DFT results

formula	space group	theory	surface formation energy [J/m^2]
tetragonal Zr2Zn2In(100) surface	P4/mbm, no. 127	r2SCAN	1.79
monoclinic Hf6N5(131) surface	C2/m, no. 12	r2SCAN	1.63